First-principles data

r2SCAN predicts that a Ti interstitial defect in alpha-TeO<sub>2</sub> (P4<sub>1</sub>2<sub>1</sub>2, No. 92) (remark: this charge state isn't settled) has a Ti–O nearest-neighbour bond length for charge +4 of 1.77 angstrom, a Ti–O nearest-neighbour bond length for charge +2 of 1.82 angstrom and a Ti–O nearest-neighbour bond length for charge 0 of 1.79 angstrom.